When CO2-III (Cmce) (at 4 GPa) is calculated with HISS, the computed minimum direct energy gap is 10.41 eV and the harmonic mean of the directional hole effective masses is 2.067 m0.

We ran HSE06+D3(BJ) on C<sub>4</sub>H<sub>5</sub>N<sub>3</sub>O<sub>5</sub> (P-1) (under an applied pressure of 2 GPa) and found that its computed minimum direct energy gap is 3.583 eV.

We ran DFT-r2SCAN on ordered GeSe<sub>0.25</sub>Te<sub>0.75</sub> (Pm) (under an applied pressure of 6 GPa) and found that its computed minimum direct energy gap is 0.188 eV.

We ran MN12-SX on Hg<sub>5</sub>S<sub>4</sub>SeTeZn (Pm) (remark: doubtful: the k-points may have missed a band edge, or a crossing of bands) and found that its computed minimum direct energy gap is 0.250 eV.